CoCu₃ in R3̄m, lattice parameters set to CoPt₃ values by PET-OMat-S (machine-learned potential) → lowest optical phonon at the zone centre (negative if imaginary) 53.83 cm⁻¹
Mo₃TaTi₂ in Cmmm by EAM (force field) → lowest optical phonon at the zone centre (negative if imaginary) 93.43 cm⁻¹